Q: What does r2SCAN+U give for PuTcF<sub>7</sub> (P2<sub>1</sub>, no. 4)?
A: The magnetization M is 0.2 Bohr magnetons per atom.

Q: What does r2SCAN+U give for LiPuCl<sub>5</sub> (C2/c, no. 15)?
A: The magnetization M is 0.6 Bohr magnetons per atom.

Q: What does r2SCAN+U give for Ca<sub>2</sub>MnO<sub>3</sub> (P-3m1, no. 164)?
A: The magnetization M is 0.0 Bohr magnetons per atom.

Task: estimate the r2SCAN result for Rb<sub>2</sub>BaPuF<sub>8</sub> (I-4m2, no. 119).
Answer: magnetization M 0.3 Bohr magnetons per atom